formula & functional & remark & energy relative to the Ama2 structure [meV/atom] \\
\hline
alpha-cristobalite SiO2 & BKS (force field) & doubtful & -26.43 \\